DFT results

Task: estimate the r²SCAN on HSE06 geometries result for a Zn-on-Al substitution next to a C-on-Al substitution in corundum (aluminum oxide) (charge +1, spin 1/2, about C1 symmetry, nucleus: Al with 6 O at 1.83 to 1.99 Å, 1.83 Å from the atom with the most spin).
Answer: aluminum-27 nuclear quadrupole coupling eQV_zz/h -3.61 MHz and spin-up minus spin-down electron count in the atom's Voronoi cell -0.006 electrons

Task: estimate the PBEsol on HSE06 geometries result for a S-on-N substitution next to an O-on-N substitution in wurtzite aluminum nitride (space group P6₃mc) (charge +1, spin 1/2, about C1 symmetry, nucleus: Al with 2 N at 1.86 to 1.87 Å, 1 O at 1.97 Å and 1 S at 2.28 Å, with the most spin) (remark: this charge is never the stable one; the sign means little, as η is near 1).
Answer: aluminum-27 nuclear quadrupole coupling eQV_zz/h -9.07 MHz

Q: What does DD-PBE0 on HSE06 geometries give for B at a substitutional site next to Al at a substitutional site in diamond (carbon) (charge +1, spin 1/2, about Cs symmetry, nucleus: Al with 3 C at 1.80 to 1.84 Å and 1 B at 1.92 Å, part of the defect, 1.84 Å from the atom with the most spin) (remark: probably depends on the cell's size; the sign means little, as η is near 1)?
A: The aluminum-27 nuclear quadrupole coupling eQV_zz/h is 24.1 MHz.